Computed values

We ran optB88-vdW//rev-vdW-DF2 on the reaction RuO2* → RuO* + O* on Ru(0001) precovered with 3.9 C per nm² (1.02 nm² cell) (remark: this method puts whole depositions too far uphill; the layer rearranges into a higher form than its reference, and a lower one may exist; the search may have missed a lower arrangement of the layer) and found that its reaction energy (each species adsorbed separately) is -0.05 eV.

When the reaction [CH3O3S]* + Ru(tmm)(CO)3 → [CH3O3S]Ru(tmm)(CO)2* + CO (Ru(tmm)(CO)3 = tricarbonyl(trimethylenemethane)ruthenium) at a full inhibitor layer of methanesulfonic acid (bound by MeSO3H + OH* → CH3SO3* + H2O; 3.4 per nm²), less one molecule per cell, on amorphous SiO2 with 4.1 OH per nm² (1.45 nm² cell) is calculated with optB88-vdW//r²SCAN+rVV10 (remark: not checked against measurements; one patch of a glass that a learned potential made; the slab has a lower form), the reaction energy (from the separated reactants to the adsorbed products) is 0.56 eV and the reaction energy (from the separated reactants to the separated products) is 0.94 eV.